Simulation summary

| compound | symmetry | case | functional | result |
|---|---|---|---|---|
| TiIrO4(010) slab | Cmmm | 6.4 Å film | DFT (PBEsol) | density of states within about 0.2 eV of the Fermi level 0.612 states/eV per atom |
| ordered W0.5Mo0.5SeTe | Pmn21 | - | PET-OMat-S+D3(BJ) (machine-learned potential) | lowest optical phonon at the zone centre (negative if imaginary) 21.07 cm⁻¹ |
| V2B3 | Cmcm | C at the B position (C_B) (site 3 of 3), 8.33% C | DFT (PBE) | lattice constant a 3.062 Å; lattice constant b 18.25 Å; lattice constant c 2.958 Å; mean distance from the doped site to its 3 nearest neighbours 1.665 Å; change in volume per atom -0.647 % |
| In2BiGaO6 | R3 | - | rSCAN | electron effective mass 0.56 m_e |
| Zn2PBr | P2 | - | DFT (PBEsol) | volume 21 Å³/atom |
| MgSbSe3 | R-3 | atomically thin sheet, 1 layer | PBE+D3(BJ) | ionization potential 5.9 eV |
| vanadium(IV) carbide | Immm | - | WC | density of states within about 0.4 eV of the Fermi level 0.541 states/eV per atom |
| HfVO4(010) slab | Cmmm | 10.0 Å film | DFT (PBE) | work function 5.0 eV |